9R-barium ruthenium trioxide (space group R-3m), Al incorporated on the Ru sublattice (Al<sub>Ru</sub>) (site 1 of 2), 1 in 6 / HSE12 / density of states within about 0.4 eV of the Fermi level 0.221 states/eV per atom
AgAlSe2O8 (space group C2/m), Ta substituting for Se, 1 in 8 / PET-OMat-S (machine-learned potential) / substitution energy -6.45 eV
VIn<sub>2</sub>AlO<sub>6</sub> (space group R3), Mn incorporated on the vanadium sublattice (Mn<sub>V</sub>), 1 in 4 / r2SCAN / substitution energy 1.63 eV
Sr<sub>2</sub>Pt<sub>4</sub>PdGa<sub>3</sub> (space group P-4m2), Cd incorporated on the Ga sublattice (Cd<sub>Ga</sub>) (8-fold site), 1 in 12 / r2SCAN / density of states within about 0.4 eV of the Fermi level 0.393 states/eV per atom
BaAuSn (space group P63/mmc) / r2SCAN / volume 32.2 Å³/atom
PdCo<sub>2</sub>NiGe<sub>2</sub> (space group P3m1) / PBEsol / energy of formation -0.27 eV/atom
SrPd<sub>2</sub>Al (space group Pmmn), (010) facet, 13.8 Å film / r2SCAN (remark: doubtful) / density of states within about 0.2 eV of the Fermi level 0.357 states/eV per atom
MgSc<sub>7</sub>Rh<sub>2</sub>Ag<sub>6</sub> (space group I4mm) / r2SCAN (remark: doubtful: the k-mesh, or the interpolation on it, may be too coarse) / lattice constant a 4.648 Å / lattice constant c 27.87 Å